- LiInP2O7 (P21), (001) surface, ending in half a plane of O over PO, half a plane of O and O: r²SCAN specific surface energy 1.02 J/m²
- 4H-silicon carbide, point defect Si<sub>C</sub>, crystallographic site 2a located at 0, 0, 0.19: HSE06 zero-phonon line for electron capture in charge state +1 2.81 eV, d<sub>FC</sub> (electron capture, initial charge state +1) 0.37 eV, mean phonon energy ħω for electron capture at q = +1 87 meV, lower limit of the Huang-Rhys parameter for electron capture at q = +1 4.3, classical electron capture barrier for charge state +1 4.02 eV, luminescence band maximum for radiative capture of an electron by the defect with charge +1 2.44 eV
- monoclinic SbAsSe<sub>3</sub> (P2<sub>1</sub>/m), (012) slab, outermost layer a half layer of Se, subsurface As: r²SCAN+rVV10 outward relaxation of surface Se atoms relative to the slab center 0.17 Å
- orthorhombic Ag<sub>2</sub>PSe<sub>3</sub> (silver hexaselenohypodiphosphate) (P2<sub>1</sub>2<sub>1</sub>2<sub>1</sub>), point defect V<sub>Ag</sub>, 4a (0.23, 0.29, 0.37), allowed μ<sub>i</sub> giving the lowest defect ΔH<sub>f</sub>: r²SCAN with HSE06 band edges (remark: From another starting structure this defect rearranged the whole cell, so a lower form exists, its energies are upper limits, and its levels may be wrong) defect formation energy ΔH<sub>D</sub>,q (q = 0, E<sub>F</sub> = E<sub>V</sub>) 0.46 eV, defect formation energy ΔH<sub>D</sub>,q (q = -1, E<sub>F</sub> = E<sub>V</sub>) 0.57 eV
- monoclinic double perovskite Sr<sub>2</sub>ScNbO<sub>6</sub>, (10-1) slab, outermost layer O, subsurface O and O: r²SCAN E<sub>SS</sub> − E<sub>V</sub> (filled surface states) 0.36 eV, mean tensile surface stress (τ<sub>11</sub> + τ<sub>22</sub>)/2 0.9 N/m
- Sr3SbP (Pnma), (010) surface, ending in half a plane of SrSb over Sr: r²SCAN+rVV10 specific surface energy 1.01 J/m²
- AuSn (P21/m), (100) surface, ending in Au over Sn: r²SCAN vacuum work function 4.41 eV
- tetradymite-type Bi<sub>2</sub>Te<sub>2</sub>Se, (0001) slab, outermost layer Te, subsurface Bi: r²SCAN+rVV10 cleavage energy E<sub>cl</sub> 18.7 meV Å⁻², mean tensile surface stress (τ<sub>11</sub> + τ<sub>22</sub>)/2 0.1 N/m
- ZrVGe (I4/mmm), (101) surface, ending in half a plane of V over Zr: r²SCAN vacuum work function 3.33 eV
- orthorhombic Sr<sub>2</sub>ZnO<sub>3</sub> (Pnma), point defect N<sub>O</sub>, crystallographic site 4c, frac. coords. [0.02, 0.25, 0.4]: r²SCAN with HSE06 band edges E(0/-) - E<sub>VBM</sub> 2.24 eV, E<sub>CBM</sub> - E(0/-) 2.05 eV
- orthorhombic KNa<sub>2</sub>BO<sub>3</sub> (Pmmn), point defect Pm<sub>Na</sub>: r²SCAN with HSE06 band edges (remark: further charges may be stable; 4f levels left out) E(2+/+) - E<sub>VBM</sub> 3.48 eV, E<sub>CBM</sub> - E(2+/+) 1.20 eV, E(+/0) - E<sub>VBM</sub> 4.39 eV, E<sub>CBM</sub> - E(+/0) 0.29 eV
- MoFe<sub>2</sub> Laves phase (P6<sub>3</sub>/mmc), (10-11) slab, outermost layer 2 Fe, subsurface Fe and, on the other side, outermost layer Mo, subsurface MoFe: r²SCAN mean surface energy γ 2.83 J/m², half the trace of the mean surface stress tensor (tensile positive) 2.6 N/m